Crystal & Space group & Case & Functional & Remark & Result \\
\hline
amorphous InGaZnO4 & - & Ga atom (bonded to 4 O; 2.61 Å from the defect) at interstitial H (charge +1; as a hydroxyl; nearest metals Zn at 2.3 Å, In at 2.5 Å, Zn at 2.6 Å, Ga at 2.6 Å and Zn at 2.8 Å) & r2SCAN & such values missed their lab check; a learned potential made the glass & ⁷¹Ga quadrupole coupling constant (C_Q) 18.4 MHz; asymmetry parameter η of the electric field gradient tensor 0.76 \\
gaseous [LiH]2 & - & name: lithium hydride dimer & ωB97X-D3(BJ) & - & energy of zero-point vibrations 0.335 eV \\
pre-reaction complex of the gas-phase protolysis MoF6 + HN(CH3)2 → Mo(N(CH3)2)F5 + HF & - & S = 0 & ωB97X-D3(BJ) & - & entropy minus the summed entropies of the isolated reactants, all at 1 bar and 298 K -180.9 J/(mol K); net charge of the first reactant fragment from Hirshfeld population analysis -0.26 e \\
crystalline Si3Ge (P-4m2) with 7.5×10²⁰ cm⁻³ of C impurities at 2.08% Si-site occupancy & - & ordered alloy, periodic array of neutral dopants, site beside 4 Si, at the undoped r2SCAN lattice, site symmetry -42m, no spin-orbit coupling & TASK on r2SCAN geometries & the same calculation in HSE06 missed its lab check; another form is close in energy, and other methods may prefer it & calculated ΔE_g on doping (host-like band edges) -0.014 eV \\
silanol-terminated SiO2 (α-cristobalite, (101) face) with 4.9 single ≡Si–OH sites per nm² & - & C atom (in C12H16HfN; bonded to 3 H and C; one of 2 alike) of the adsorbed product of the step O-Hf(MeCp)2(OMe)* + NH3 → O-Hf(MeCp)2(NH2)* + MeOH (earlier: Hf(MeCp)2Me(OMe) binds at O-H and loses Me as CH4), surface coverage 0.61 nm⁻² & PBEsol ΔSCF on r2SCAN+rVV10 geometries & not checked against measurements; the product may have lower forms & core-level C 1s binding-energy shift (relative to C bonded to 3 H and C in gaseous Hf(MeCp)2Me(OMe)) 0.33 eV \\
gaseous P(OH)2⁺ & - & singlet, cation of: dihydroxophosphorus & ωB97X-D3(BJ) & - & energy of zero-point vibrations 0.797 eV; lowest harmonic wavenumber ν̃_min 400 cm^-1; highest harmonic vibrational frequency 3742 cm^-1 \\
elemental silicon (Si) & Fd-3m, #227 & Ga substituting for Si at an intrinsic stacking fault (ISF) on (111), defect charge 0, associated charge carrier included, high-doping limit & r2SCAN (VASP) & - & Bader charge of Ga at the site nearest the fault plane 0.1 e; closest gallium–silicon contact at the position nearest the plane of the fault 2.383 Å; distance of the Ga atom from its nominal position when occupying the site nearest the fault plane 0.02 Å; gallium Bader net charge away from the fault (bulk-like site) 0.1 e; shortest Ga–Si bond length far from the fault 2.374 Å; off-center displacement of Ga far from the fault 0.00 Å \\
amorphous Al2O3 with 7.2 OH per nm² & - & reaction O-H* + MoO2Cl2 → O-MoO2Cl* + HCl at a full inhibitor layer of tris(dimethylamino)(methyl)silane (bound by SiMe(NMe2)3 + H* → SiC5H15N2* + C2H7N; 1.8 per nm²), 1.11 nm² cell, gas at 10 Pa & transition-state theory on rev-vdW-DF2//r2SCAN+rVV10 & not checked against measurements; one patch of a glass that a learned potential made; other bonds change too; the slab has a lower form; with estimated vibrations & Arrhenius activation energy of the reaction from the adsorbed state at 400 °C 1.17 eV; log10 of the rate constant from the adsorbed state in s⁻¹ at 400 °C 4.4; log10 of the rate constant of the reverse reaction in s⁻¹ at 400 °C 9.9; base-10 logarithm of the reactive sticking coefficient, 400 °C -6.2 \\
amorphous Ta2O5 with 4.7 OH/nm² & - & reaction O-H* + HfCl4 → O-HfCl3* + HCl at a full inhibitor layer of butanethiol (bound by BuSH + OH* → C4H9S* + H2O; 3.1 per nm²), cell footprint 1.27 nm² & ωB97M-V//r2SCAN+rVV10 & not checked against measurements; one patch of a glass that a learned potential made; the slab has a lower form & reaction energy from the separated reactants to the separated products -0.85 eV \\
H-transfer step from adsorbed CH3C(CH2)OH to the Cu(111) surface, CH3C(CH2)OH* → CH3C(CH)OH* + H* & - & - & RPBE//rev-vdW-DF2 & - & apparent activation barrier, referenced to the gas-phase reactant 1.55 eV \\
2×1 reconstruction of the clean Si(001) surface & - & reaction N (adatom) + Si (top layer) → N (top layer) + Si (adatom) (an adatom's exchange into the top layer), cell cross-section 2.36 nm² parallel to the surface & rev-vdW-DF2//r2SCAN+rVV10 & not checked against measurements; a bare dimer is flat rather than buckled in some state; its electronic state is in doubt & activation energy 0.88 eV; reverse activation barrier E_a(rev) 0.34 eV \\
4H-carborundum & - & point defect Au_i, total magnetization (μB): 1 for q = 0, 0 for q = -1, metastable minimum for q = 0 & HSE06 & one charge is never the lowest (negative U); such barriers missed their lab check, and real ones can be far lower & classical activation energy for electron capture at charge 0, from the CC diagram 0.23 eV; nonradiative electron capture barrier in the Marcus approximation, charge state 0 before capture 0.16 eV; Marcus barrier for valence-band hole capture by the -1 charge state 1.66 eV \\
cadmoselite (cadmium(II) selenide) & - & point defect Ru_i & r2SCAN+rVV10 with HSE06 band edges & a lower state may be missing & highest stable charge q 2 e; minimum stable charge q_min 0.00 e \\
Mo(110)-(2×1) with 0.5 ML of O in threefold hollow sites & - & surface Mo atom (bonded to 2 O and 10 Mo, and to O of the adsorbate; 1.1 Å below the adsorbate-free surface's top heavy atom) beside intact adsorbed CO2, surface coverage 0.89 nm⁻² & RPBE ΔSCF on r2SCAN+rVV10 geometries & - & Mo 3d5/2 XPS peak position on a Fermi-referenced binding-energy scale calibrated with one measured line 228.40 eV; Mo 3d5/2 BE shift from the substrate signal 0.50 eV \\
pseudomorphic Al0.25Ga0.75N on GaN(0001) & - & N atom (bonded to 1 Al at 1.90 Å and 3 Ga at 1.92 to 1.99 Å; 2.3 Å from the defect's centre; 6.2 Å into the Al0.25Ga0.75N from the interface at the Ga face (0001) of GaN) at interstitial H (charge -1; 4.8 Å into the Al0.25Ga0.75N from the interface at the Ga face (0001) of GaN) in a stack & HSE06 ΔSCF & atoms' shifts narrowly missed their lab check; one small model of the interface; the alloy is an ordered stand-in; includes this model's interface dipole & ΔBE(N 1s) vs. the interior average of defect-free GaN -0.62 eV \\
amorphous HfO2 with 6.7 OH/nm² & - & reaction [C4H4N]* + HfCl4 → Cl* + [C4H4N]HfCl3 at a full inhibitor layer of pyrrole (bound by pyrrole + OH* → C4H4N* + H2O; 3.3 per nm²), cell footprint 1.19 nm² & optB88-vdW//r2SCAN+rVV10 & not checked against measurements; in the adsorbed product the ligand only bridges to the surface; one patch of a glass that a learned potential made; other bonds change too & ΔE, separated reactants → adsorbed products -0.91 eV \\
the gas-phase dissociative electron attachment e⁻ + MoMeCl4 → MoCl4 + CH3⁻ & - & - & r2SCAN-D4//ωB97X-D3(BJ) & not checked against measurements & thermochemical threshold E_th(0 K) 1.08 eV \\
the reaction MoH(Cp)* → MoH* + (Cp)* on Si-terminated tetragonal MoSi2(112) & - & - & optB88-vdW//rev-vdW-DF2 & this method puts whole depositions too far uphill; the surface itself rearranges & surface reaction energy ΔE, each adsorbate in its own cell 1.44 eV \\
gas-phase dissociative ionization e⁻ + SiMe(NC4H8) → Si(NC4H8)⁺ + CH3 + 2 e⁻ & - & ligand: pyrrolidino & PBE0-D3(BJ)//ωB97X-D3(BJ) & not checked against measurements & thermochemical threshold E_th(0 K) 9.37 eV \\
bare W(100) surface & - & one impact of a neutral 15 eV He atom, incident along the normal, on a line that passes 1.81 Å from W at the top and 1.89 Å from W at the top, slab at 0 K & r2SCAN & not checked against measurements; one trajectory, not a mean & lasting energy change (of the relaxed slab holding the He and whatever left it, at rest, over the untouched slab and the free projectile) 5.74 eV \\
diamond-cubic germanium & - & (As_Ge + F_i) complex, charge-state-specific ground-state geometry & DD-r2SCAN & - & algebraically smallest eigenvalue of P_ij, the elastic dipole tensor, in the 0 charge state (positive if the crystal expands) 4.0 eV; intermediate principal elastic dipole component, charge 0 (sign convention: positive = expansive) 4.0 eV; maximum eigenvalue of the elastic dipole tensor P_ij for q = 0 (positive = expansive) 4.9 eV \\
normal Ga-O bond near the interface of a-Al2O3 on a-InGaZnO4 & - & 2.3 Å into the amorphous InGaZnO4 from interface 1, total charge 0, reaction: among the atoms of Ga-O + HF, a step that breaks Ga-O and O-H and forms O-H & HSE06 & one path at one site in one model; a more direct path may be much lower; not checked against measurements & E_TS − E(site⁰) − E(HF, gas) 0.44 eV \\
polar Pca2₁ phase of Hf0.5Zr0.5O2 with 12.5 cat.% V and N on 6.25% of anion sites & - & mechanically free, single Hf14Zr14V4O60N4 SQS, monodomain, long axis as 1, polarization as 3, sign of P taken from the fluorite reference & r2SCAN & not checked against measurements; the polar phase is strongly distorted & C44 75 GPa; C55 36 GPa; C66 83 GPa \\
Cu_Si at the (114)[1-10] symmetric tilt grain boundary in C11b WSi2 & - & one solute per 0.82 nm² of GB, occupying the Si site that is most compressed & r2SCAN & not checked against measurements & segregation energy from substitutional solution in the WSi2 bulk (negative when the solute is bound) -0.64 eV \\
a-InGaO (In:Ga = 3:1) & - & O atom (bonded to 2 In and 1 Ga; to 2 In and 2 Ga without the defect; 2.46 Å from the defect) at an O vacancy holding one H (charge +1; as H on metal; the missing O was bonded to 3 In and 1 Ga; nearest metals Ga at 1.8 Å, In at 2.3 Å, In at 2.4 Å, In at 2.8 Å and In at 3.7 Å) & r2SCAN & not checked against measurements; a learned potential made the glass; without the cell's charged background, about 0.2 eV higher per unit of positive charge; with the core hole its sign may differ & initial-state O 1s binding energy relative to the average for oxygen in the defect-free film 0.14 eV; change in the atom's initial-state O 1s binding energy on introducing the defect 0.08 eV \\
pristine monoclinic ZrO2(-111) slab after swapping 5.3 O atoms per nm² for 2 Cl atoms each & - & removal of one surface atom as ZrCl4(g), simulation cell with a 1.33 nm² cross-section parallel to the surface & RPBE//r2SCAN+rVV10 & not checked against measurements; a rebuilt layer, which a real surface needn't reach; an upper bound & removal energy of the most easily removed site found, with surface species providing any ligands -0.27 eV \\
dissociative attachment process e + Si2H6 → SiH3 + SiH3⁻ in the gas phase & - & - & PBE0-D3(BJ)//ωB97X-D3(BJ) & not checked against measurements & thermochemical threshold E_th(0 K) 1.84 eV \\
amorphous Si3N4 bearing 4.3 NH2 and 4.3 NH nm⁻² compared with amorphous SiO2 bearing 4.1 OH nm⁻² & - & initial uptake of tricarbonyl(trimethylenemethane)ruthenium after the inhibitor (dimethylamino)trimethylsilane (100 Pa; a layer with a one-molecule gap in each cell wherever it stays), precursor pressure at the surface 10 Pa & transition-state theory on rev-vdW-DF2//r2SCAN+rVV10 (no better than guessing on published processes) & this method missed its lab check on sticking probabilities; first steps on ideal surfaces, not a film's selectivity; one patch of a glass that a learned potential made; the limits are for a further step that takes 1 s or no time; the reference surface relaxed to a lower form; the slab has a lower form; this approach missed its lab check on selectivity; uptake on SiO2 is rough & lower limit of log10 of the uptake rate on Si3N4 over that on SiO2 at 150 °C 5.0; lower limit of log10 of the uptake rate on Si3N4 over that on SiO2 at 250 °C 2.4; upper bound on log10(r_Si3N4/r_SiO2) at 150 °C 10.2; upper bound on log10(r_Si3N4/r_SiO2) at 250 °C 10.4 \\
diffusion of the Si vacancy along the coincidence interface of tetragonal MoSi2(110) with Ta-terminated WC-type TaN(0001) & - & matched at 4:9 surface cells, rotated by 0.1°, TaN strained by 2.8% and 2.5% & r2SCAN & this method missed its lab check; an idealized interface & E_seg relative to the same defect in bulk MoSi2 (negative = bound) -1.94 eV \\
gaseous ZrO & - & name: zirconium monoxide & ωB97M-V//ωB97X-D3(BJ) & a ground state's spin is unsure; spin-contaminated; not a one-electron transition, so may not be a spectrum's first strong band & positive-ion energy change on relaxing from the neutral's geometry -0.03 eV \\
beta-trisilicon tetranitride & - & point defect V_N, on N bonded to 3 Si at 1.73 Å on average, magnetization 1 μB per cell at charge +2 and 0 μB per cell at charge +1 & DD-r2SCAN & one charge is never the lowest (negative U); from an extrapolated curve; such values missed their lab check & relaxation energy in charge state +2, from the equilibrium geometry of charge state +1 1.45 eV; electron–phonon coupling strength (Huang–Rhys factor) in charge state +2, from the geometry of charge state +1 38 \\
AlIr & Pm-3m, #221 & point defect Co_Al & r2SCAN + defect scattering theory & not checked against measurements; may not be converged with the cell's size; spin-orbit coupling would change it; the functionals differ widely & dρ_0/dc (c → 0) 9.12 μΩ cm per at.% \\